## MoPt2Si3 (space group Pmc21, no. 26), substitutional vanadium impurity at the Mo site, 1 out of 4
r²SCAN results
lattice constant a: 3.488 Å
lattice constant b: 9.168 Å
lattice constant c: 5.482 Å
mean distance from the doped site to its 10 nearest neighbours: 2.630 Å
change in volume per atom: -0.715 %